First-principles data

Calculations on GaWO4F (C2/c) with r2SCAN yield a stabilisation energy of the self-trapped hole relative to the delocalised hole of 0.49 eV and a self-trapped hole level depth of 1.38 eV.

Calculations on Na4Ga3Ge3O12(OH) (R3c) with r2SCAN yield a stabilisation energy of the self-trapped hole relative to the delocalised hole of 1.55 eV and a self-trapped hole level depth of 3.07 eV.

Calculations on Zn3B4O9 (Cmm2) with r2SCAN yield a stabilisation energy of the self-trapped hole relative to the delocalised hole of 0.57 eV and a self-trapped hole level depth of 1.81 eV.

With r2SCAN, we obtain for CsAlS2 (C2/c) a stabilisation energy of the self-trapped hole relative to the delocalised hole of 0.23 eV and a self-trapped hole level depth of 1.01 eV.

With r2SCAN, we obtain for phosphorus(V) oxide (P321) a stabilisation energy of the self-trapped hole relative to the delocalised hole of 1.06 eV and a self-trapped hole level depth of 2.70 eV.

Calculations on K23Tl(CN2)12 (Cm) with r2SCAN yield a stabilisation energy of the self-trapped hole relative to the delocalised hole of 0.54 eV and a self-trapped hole level depth of 1.36 eV.

Calculations on Ba5TaMo4O9F21 (P1) with r2SCAN yield a stabilisation energy of the self-trapped hole relative to the delocalised hole of 1.43 eV and a self-trapped hole level depth of 3.30 eV.

Calculations on LiGa2Al3O8 (P4332) with r2SCAN yield a stabilisation energy of the self-trapped hole relative to the delocalised hole of 0.82 eV and a self-trapped hole level depth of 2.09 eV.

Calculations on ClO3F (R3m) with r2SCAN+rVV10 yield a stabilisation energy of the self-trapped hole relative to the delocalised hole of 0.09 eV and a self-trapped hole level depth of 0.32 eV.

With r2SCAN, we obtain for dizinc titanate (R-3) a stabilisation energy of the self-trapped hole relative to the delocalised hole of 0.36 eV and a self-trapped hole level depth of 1.21 eV.

Calculations on anhydrous zinc sulfate (Pnma) with r2SCAN yield a stabilisation energy of the self-trapped hole relative to the delocalised hole of 0.98 eV and a self-trapped hole level depth of 2.67 eV.

Calculations on sodium zinc orthosilicate (Pc) with r2SCAN yield a stabilisation energy of the self-trapped hole relative to the delocalised hole of 0.57 eV and a self-trapped hole level depth of 1.70 eV.